Calculated properties

Crystal	Space group	Functional	Result
Mn3Al9Si	P63/mmc	r2SCAN	mean phonon frequency (Mn) 240 cm-1; mean phonon frequency (Al) 259 cm-1; mean phonon frequency (Si) 313 cm-1
TiFeRuSn	F$\bar{4}$3m, #216	r2SCAN	mean phonon frequency (Ti) 232 cm-1; mean phonon frequency (Fe) 213 cm-1; mean phonon frequency (Ru) 188 cm-1; mean phonon frequency (Sn) 171 cm-1
MgV$_{8}$O$_{20}$	Pm, #6	r2SCAN+U+rVV10	mean phonon frequency 415 cm-1; Debye temperature of the mean phonon frequency 797 K; widest phonon gap 91 cm-1; zero point energy 77.2 meV/atom; isochoric specific heat at 298 K 0.688 J/(g K)
Li$_{8}$NbO$_{6}$	P$\bar{1}$, #2	r2SCAN	mean phonon frequency (Li) 443 cm-1; mean phonon frequency (Nb) 229 cm-1; mean phonon frequency (O) 397 cm-1